pristine Mo(110), C atom (bonded to H, 2 C and Ru, and to Mo of the surface; C-C 1.42 to 1.51 Å, C-Ru 2.23 Å, C-surface Mo 2.19 Å) of intact adsorbed (benzene)(1,3-cyclohexadiene)ruthenium, 0.89 nm⁻² coverage by r2SCAN ΔSCF on r2SCAN+rVV10 geometries (remark: not checked against measurements; partly dissociated, with a bond stretched by over 18%) -> core-level C 1s binding-energy shift (relative to C bonded to H, 2 C and Ru in gaseous Ru(C6H6)(chd), 1.42, 1.43 and 2.13 Å from its heavy neighbours, after adding the adsorbate-free surface's work function) -0.24 eV, initial-state part of the C 1s shift (relative to C bonded to H, 2 C and Ru in gaseous Ru(C6H6)(chd), 1.42, 1.43 and 2.13 Å from its heavy neighbours, after adding the adsorbate-free surface's work function) 2.35 eV, final-state (screening) part of the C 1s shift (relative to C bonded to H, 2 C and Ru in gaseous Ru(C6H6)(chd), 1.42, 1.43 and 2.13 Å from its heavy neighbours, after adding the adsorbate-free surface's work function) -2.59 eV